Computed values

Rh(PF3)* on Rh(100) | rev-vdW-DF2 (remark: a ligand is bound by another atom than usual) | q_Bader(ads) -0.03 e | adsorption-induced work function change at a coverage of one adsorbate per 1.16 nm² 0.06 eV | highest-frequency harmonic mode of the adsorbate 788 cm⁻¹
RuCl2(CO)3 on NH-precovered Ru(0001) (7.9 NH/nm²), 1.02 nm² of surface per periodic cell | rev-vdW-DF2 (remark: the layer rearranges into a higher form than its reference, and a lower one may exist) | q_Bader(ads) -1.37 e | Δφ on adsorption 1.43 eV | highest-frequency harmonic mode of the adsorbate 1976 cm⁻¹
CHNH2 adsorbed on Al-terminated Ni2Al3(10-11) | rev-vdW-DF2 | q_Bader(ads) -1.46 e | adsorption-induced work function change at a coverage of one adsorbate per 1.21 nm² -0.34 eV | highest-frequency harmonic mode of the adsorbate 3335 cm⁻¹
DMATMS on bare NiO(100), non-dissociative adsorption, θ = 0.73 nm⁻² | r2SCAN+rVV10 (remark: no Hubbard U) | total Bader charge summed over the adsorbate atoms, net of nuclear charge 0.09 e | vacuum level shift upon adsorption -0.74 eV | absolute value of the Hirshfeld magnetic moment on the adsorbate 0.03 μ_B
Al(CH3)2 adsorbed on Al-terminated Al3Ti(110) precovered with 10.0 Cl per nm², 1.4 nm² of surface per periodic cell | rev-vdW-DF2 (remark: the surface itself rearranges; the layer rearranges into a lower form than its reference; an adsorbed state may be short-lived; may include a further rebuilding of the surface) | q_Bader(ads) 0.86 e | Δφ on adsorption 0.05 eV | highest-frequency harmonic mode of the adsorbate 3012 cm⁻¹
CH3CH(CH3)OH on N(CH3)2-precovered Mo(110) (4.5 N(CH3)2/nm²), 1.12 nm² of surface per periodic cell | rev-vdW-DF2 | q_Bader(ads) -0.01 e | Δφ on adsorption -0.36 eV | highest-frequency harmonic mode of the adsorbate 3655 cm⁻¹
SiCH3* on Pt(111) | rev-vdW-DF2 | q_Bader(ads) 1.51 e | adsorption-induced work function change at a coverage of one adsorbate per 1.29 nm² -0.67 eV | highest-frequency harmonic mode of the adsorbate 3035 cm⁻¹
cyclo[C(CCH2)CHCHCHCH] adsorbed on Ni-terminated δ-Ni2Si(100) (axes b < a < c) precovered with 15.3 Si per nm², 1.05 nm² of surface per periodic cell | rev-vdW-DF2 (remark: the surface itself rearranges) | q_Bader(ads) -2.45 e | Δφ on adsorption -0.53 eV | highest-frequency harmonic mode of the adsorbate 3127 cm⁻¹
SiH2CH3 adsorbed on the Si-terminated (111) face of CoSi2 after preadsorption of 6.3 CH2CHCH2 species per nm², 1.12 nm² of surface per periodic cell | rev-vdW-DF2 (remark: the surface itself rearranges; the layer rearranges into a higher form than its reference, and a lower one may exist; the search may have missed a lower arrangement of the layer) | q_Bader(ads) -0.05 e | Δφ on adsorption -0.04 eV | highest-frequency harmonic mode of the adsorbate 3059 cm⁻¹
Si3H8 adsorbed on Ru/Si-terminated CsCl-type RuSi(110) precovered with 2.1 tmm per nm², 0.97 nm² cell, tmm: trimethylenemethane | rev-vdW-DF2 (remark: an adsorbate has partly split; it may split as it lands) | q_Bader(ads) 0.47 e | Δφ on adsorption 0.11 eV | highest-frequency harmonic mode of the adsorbate 2102 cm⁻¹
(CH3)2NNH2 on CO-precovered Ir(111) (7.8 CO/nm²), 1.03 nm² of surface per periodic cell | rev-vdW-DF2 (remark: the layer rearranges into a higher form than its reference, and a lower one may exist) | q_Bader(ads) 0.40 e | Δφ on adsorption -1.01 eV | highest-frequency harmonic mode of the adsorbate 3304 cm⁻¹
CHCHC on θ-CuAl2(101), Al/Cu termination | rev-vdW-DF2 | q_Bader(ads) -2.66 e | adsorption-induced work function change at a coverage of one adsorbate per 1.41 nm² -0.15 eV | highest-frequency harmonic mode of the adsorbate 3033 cm⁻¹
TiI4 on clean monoclinic HfO2(-111), non-dissociative adsorption, θ = 0.76 nm⁻² | r2SCAN+rVV10 (remark: at best metastable, as a reacted form is lower in r2SCAN+rVV10) | total Bader charge summed over the adsorbate atoms, net of nuclear charge -0.16 e | vacuum level shift upon adsorption 0.34 eV
CH3CCHCCH2 adsorbed on Al-terminated RuAl(100) precovered with 7.4 Al per nm², 1.07 nm² cell | rev-vdW-DF2 | q_Bader(ads) -2.59 e | Δφ on adsorption 0.00 eV | highest-frequency harmonic mode of the adsorbate 2949 cm⁻¹
BCl3 at the β-Si3N4(0001) surface, 6.0 Si–H bonds and 6.0 NH per nm², non-dissociative adsorption, θ = 0.67 nm⁻² | r2SCAN+rVV10 | total Bader charge summed over the adsorbate atoms, net of nuclear charge -0.08 e | vacuum level shift upon adsorption 1.03 eV
O2 on fluorinated tetragonal (anatase) TiO2(001) with terminal F at 4.7 nm⁻², non-dissociative adsorption, θ = 0.78 nm⁻² | r2SCAN+rVV10 (remark: the real surface's reconstruction is left out) | total Bader charge summed over the adsorbate atoms, net of nuclear charge 0.00 e | vacuum level shift upon adsorption -0.08 eV | absolute value of the Hirshfeld magnetic moment on the adsorbate 1.97 μ_B